Calculated properties

Experimentally, CuGaS2 (I-42d) has a = 5.36 Å (298 K). Calculations on chalcopyrite CuGaS2 (I-42d) with r²SCAN yield a ⟨d_NN⟩ of 2.294 Å, an a-axis length of 5.320 Å and a lattice constant c of 10.51 Å.

With r2SCAN+D3(BJ), we obtain for 1T-VSe2 (+3% shear deformation between [1-100] and [11-20]) a ⟨d_NN⟩ of 2.471 Å, a smallest first-neighbour distance of vanadium of 2.471 Å and a longest V–X distance (X = first-shell neighbor) of 2.508 Å.

With r2SCAN+D3(BJ), we obtain for 2H-WS2 (P63/mmc) (+3% [11-20] uniaxial strain, lateral dimensions fixed) a ⟨d_NN⟩ of 2.402 Å, a smallest first-neighbour distance of sulfur of 2.402 Å and a longest S–X distance (X = first-shell neighbor) of 2.423 Å.

Calculations on Zr3NbC2N2 (Cmmm) (with the lattice vectors of HfZr3C2N2) with r²SCAN yield a ⟨d_NN⟩ of 2.302 Å and an average nearest-neighbor distance at the 6-coordinate Nb site of 2.290 Å.